Simulation summary

[DFT (LDA)] ordered HgS0.5Te0.5(11-20) (R3m), film thickness 8.8 Å: calculated Eg (direct) = 0.703 eV
[DFT (r2SCAN)] cubic gallium mononitride(110), film thickness 8.1 Å: surface energy = 2.03 J/m²
[DFT (r2SCAN)] Cs2PdF6(110) (Fm-3m), film thickness 6.3 Å (remark: doubtful: it includes the strain energy of another functional's geometry): surface energy = 0.16 J/m²
[DFT (PBEsol)] ordered Na0.5Li0.5VO3(001) (C2/c), film thickness 10.7 Å: CBM depth below vacuum = 4.35 eV
[PBE+D3(BJ)] InGaSSe (P-6m2), neutral Ga-on-In antisite, 32-atom cell, from the pure elements (remark: doubtful): formation enthalpy = -0.19 eV
[PET-OMat-S (machine-learned potential)] Sn3Si7C2 (Cm): volume per atom = 18.7 Å³ per atom
[DFT (PBEsol)] Ta2WCN2(010) (Amm2), film thickness 4.4 Å: density of states N(E) averaged over approximately EF ± 0.2 eV = 0.894 states/eV per atom
[rVV10] SnPt3S4Se4 (P2/m), neutral sulfur monovacancy (site 2 of 2), supercell of 24 atoms: mean outward displacement of first-shell atoms from the defect site = 0.040 angstrom, largest host-atom relaxation distance = 0.135 angstrom
[DFT (r2SCAN)] CaAg(001) (Cmcm), film thickness 13.7 Å: mean nearest-neighbour distance = 2.977 angstrom, distance between the top and bottom atomic planes of the slab = 11.51 angstrom, shortest interatomic distance = 2.807 angstrom
[DFT (PBEsol)] ordered Ga0.4Al0.6As0.2Sb0.8 (R3m): G_VRH = 31.30 GPa, aggregate Young's modulus Y (VRH) = 79.10 GPa, elastic stiffness coefficient c11 = 102.7 GPa, elastic stiffness coefficient c12 = 34.53 GPa, elastic stiffness coefficient c13 = 29.29 GPa
[RPBE] WMo2Si6(010) (Immm), film thickness 7.8 Å (remark: doubtful: it includes the strain energy of another functional's geometry): surface energy = 2.22 J/m²
[PET-OMat-S (machine-learned potential)] MoGeSi (Pmn2_1): volume per atom = 15.2 Å³ per atom
[DFT (PBEsol)] ordered In0.25Ga0.5Al0.25P (C2): density = 3.936 g/cc, mean nearest-neighbour distance = 2.383 angstrom, cell parameter a = 7.859 angstrom, lattice parameter b = 22.14 angstrom, length of lattice vector c = 5.552 angstrom, angle β between the conventional lattice vectors a and c = 135.0 deg
[DFT (PBEsol)] TiSiC2 (R3m), neutral carbon monovacancy (next to 3 Si and 1 Ti), supercell of 64 atoms: calculated width of the largest electronic gap close to EF = 0.943 eV, calculated HOMO-LUMO gap = 0.000 eV
[WC] monoclinic HfO2 (P21/c), neutral O vacancy (4-fold site), 24-atom cell, O-rich (remark: doubtful: it includes the strain energy of another functional's geometry): formation enthalpy = 6.70 eV
[DFT (PBE)] YLu3O6 (R3) (remark: doubtful: it includes the strain energy of another functional's geometry): formation energy from the elements = -3.51 eV atom⁻¹